Computed values

With r²SCAN shifted to the HSE06 gap, we obtain for BiInTa2O8 (P-1, No. 2) a refractive index at 589 nm (at 16° from c) of 2.25, a refractive index at 589 nm (at 26° from b) of 2.28 and a refractive index at 589 nm (nearly perpendicular to the bc plane) of 2.33. Calculations on RbCmO2 (R-3m) with r²SCAN shifted to the HSE06 gap yield a refractive index at 589 nm (across c) of 2.04 and a refractive index at 589 nm (along c) of 1.92. Calculations on K2Mn(CO3)2 (R-3m, No. 166) with r²SCAN+U shifted to the HSE06 gap yield a refractive index at 589 nm (across c) of 1.71 and a refractive index at 589 nm (along c) of 1.54. Calculations on Na4HgP2 (R-3m) with r²SCAN+rVV10 shifted to the HSE06 gap yield a refractive index at 589 nm (across c) of 2.38 and a refractive index at 589 nm (along c) of 3.66. Calculations on NaInOSe (Pmc21) with r²SCAN shifted to the HSE06 gap yield a refractive index at 589 nm (along a) of 2.27, a refractive index at 589 nm (along b) of 2.11 and a refractive index at 589 nm (along c) of 2.04. With r²SCAN shifted to the HSE06 gap, we obtain for Rb2CeUN4 (P2/m) a refractive index at 589 nm (nearly perpendicular to the ab plane) of 2.23, a refractive index at 589 nm (along b) of 2.69 and a refractive index at 589 nm (at 5° from a) of 2.81. Calculations on PbSnCl6 (R-3, No. 148) with r²SCAN+rVV10 shifted to the HSE06 gap yield a refractive index at 589 nm (across c) of 2.06 and a refractive index at 589 nm (along c) of 2.03. Calculations on Fr2PtP2 (Cmcm, No. 63) with r²SCAN+rVV10 shifted to the HSE06 gap yield a refractive index at 589 nm (along a) of 2.91, a refractive index at 589 nm (along b) of 3.47 and a refractive index at 589 nm (along c) of 4.05. Calculations on C10H14O2 (P21/c, No. 14) with r²SCAN+rVV10 shifted to the HSE06 gap yield a refractive index at 589 nm (along b) of 1.65, a refractive index at 589 nm (at 10° from a) of 1.71 and a refractive index at 589 nm (at 21° from c) of 1.85. Calculations on C12H8O4N2 (P-1, No. 2) with r²SCAN+rVV10 shifted to the HSE06 gap yield a refractive index at 589 nm (at 28° from a) of 1.53, a refractive index at 589 nm (at 43° from b) of 1.97 and a refractive index at 589 nm (at 26° from c) of 2.40. Calculations on Nb4Rh5As5 (I-4, No. 82) with r²SCAN shifted to the HSE06 gap yield a refractive index at 589 nm (across c) of 5.31 and a refractive index at 589 nm (along c) of 5.19. Calculations on Pb2SnS3 (Imm2, No. 44) with r²SCAN+rVV10 shifted to the HSE06 gap yield a refractive index at 589 nm (along a) of 4.40, a refractive index at 589 nm (along b) of 4.65 and a refractive index at 589 nm (along c) of 4.64.